Computed values

compound & case & method & average W–O(ligand) bond length [Å] & mean W=O distance [Å] & mean W–O(hydroxido) bond length [Å] & average W–Ow bond distance [Å] & number of solute–outer water hydrogen bonds with the solute as donor & no. of H-bonds accepted from outer H₂O \\
\hline
aqueous [WO2(H3SiO4)2(OH)(H2O)]⁻ & octahedral, singlet, ligand bound by 2 O, protonated at O ×6; ligand, in any protonation state: silicate & B3LYP-D4/C-PCM with 12 explicit outer waters & 2.002 & 1.756 & 1.945 & 2.469 & 4 & 8 \\